r²SCAN+rVV10 gives trigonal Nb3SeBr6Cl in P3m1 an electrons per atom (filled shells, Nb 4d) of 4.0, a band centre from the valence band top (filled shells, Nb 4d) of -2.48 eV, an electrons per atom (filled shells, Se 4p) of 4.2, a band centre from the valence band top (filled shells, Se 4p) of -2.77 eV, an electrons per atom (filled shells, Br 4p) of 5.2 and a band centre from the valence band top (filled shells, Br 4p) of -3.57 eV.

r²SCAN+U gives rhombohedral Li2NiCoF6 in R3 an electrons per atom (filled shells, Ni 3d) of 8.1, a band centre from the valence band top (filled shells, Ni 3d) of -2.53 eV, an electrons per atom (filled shells, Co 3d) of 7.1, a band centre from the valence band top (filled shells, Co 3d) of -2.11 eV, an electrons per atom (filled shells, F 2p) of 5.8 and a band centre from the valence band top (filled shells, F 2p) of -3.95 eV.

r²SCAN+rVV10 predicts that monoclinic K3Ce2PaTe6 in C2/m has an electrons per atom (filled shells, K 3p) of 6.0, a band centre from the Fermi level (filled shells, K 3p) of -15.32 eV, an electrons per atom (filled shells, Ce 5d) of 1.8, an electrons per atom (filled shells, Ce 4f) of 1.3, a band centre from the Fermi level (filled shells, Ce 4f) of -0.90 eV and an electrons per atom (filled shells, Pa 6d) of 2.3.

DFT (r2SCAN) predicts that monoclinic LiLaMg11 in C2/m has an electrons per atom (filled shells, La 5d) of 3.1, a band centre from the Fermi level (filled shells, La 5d) of -1.14 eV, an electrons per atom (filled shells, La 4f) of 0.1 and a band centre from the Fermi level (filled shells, La 4f) of -0.84 eV.

r²SCAN+rVV10 gives orthorhombic BaPdBi2 in Cmcm an electrons per atom (filled shells, Bi 6p) of 3.7 and a band centre from the Fermi level (filled shells, Bi 6p) of -2.72 eV.

DFT (r2SCAN) gives tetragonal ScMg4Zn5 in P4/mmm an electrons per atom (filled shells, Sc 3d) of 2.3, a band centre from the Fermi level (filled shells, Sc 3d) of -1.54 eV, an electrons per atom (filled shells, Zn 3d) of 10 and a band centre from the Fermi level (filled shells, Zn 3d) of -7.61 eV.

DFT (r2SCAN) gives TaV2InC2 in P63/mmc an electrons per atom (filled shells, Ta 5d) of 3.8, an electrons per atom (filled shells, V 3d) of 3.9, a band centre from the Fermi level (filled shells, V 3d) of -2.49 eV, an electrons per atom (filled shells, In 5s) of 1.1, a band centre from the Fermi level (filled shells, In 5s) of -6.05 eV and an electrons per atom (filled shells, In 5p) of 2.3.

DFT (r2SCAN) predicts that Zr5Ga2Bi in I4/mcm has an electrons per atom (filled shells, Bi 6s) of 1.5, a band centre from the Fermi level (filled shells, Bi 6s) of -11.75 eV, an electrons per atom (filled shells, Bi 6p) of 3.6 and a band centre from the Fermi level (filled shells, Bi 6p) of -3.46 eV.

DFT (r2SCAN) gives monoclinic Pb2ZnTeO6 in C2/m an electrons per atom (filled shells, Te 5s) of 0.7, a band centre from the valence band top (filled shells, Te 5s) of -9.78 eV, an electrons per atom (filled shells, Te 5p) of 1.2, a band centre from the valence band top (filled shells, Te 5p) of -5.72 eV, an electrons per atom (filled shells, O 2p) of 5.1 and a band centre from the valence band top (filled shells, O 2p) of -2.53 eV.

DFT (r2SCAN) predicts that orthorhombic Sc6Ru2Bi in Immm has an electrons per atom (filled shells, Bi 6p) of 3.9 and a band centre from the Fermi level (filled shells, Bi 6p) of -3.46 eV.

DFT (r2SCAN) predicts that tetragonal V5Rh4Pd in P4/mmm has an electrons per atom (filled shells, V 3d) of 3.8, a band centre from the Fermi level (filled shells, V 3d) of -1.86 eV, an electrons per atom (filled shells, Rh 4d) of 8.2, a band centre from the Fermi level (filled shells, Rh 4d) of -3.26 eV, an electrons per atom (filled shells, Pd 4d) of 9.2 and a band centre from the Fermi level (filled shells, Pd 4d) of -3.87 eV.

r²SCAN+U+rVV10 gives triclinic C6H24Ba2N2NiO24 in P-1 an electrons per atom (filled shells, Ba 5p) of 6.0, a band centre from the valence band top (filled shells, Ba 5p) of -10.17 eV, an electrons per atom (filled shells, Ni 3d) of 8.2, a band centre from the valence band top (filled shells, Ni 3d) of -2.15 eV, an electrons per atom (filled shells, C 2p) of 2.2 and a band centre from the valence band top (filled shells, C 2p) of -5.52 eV.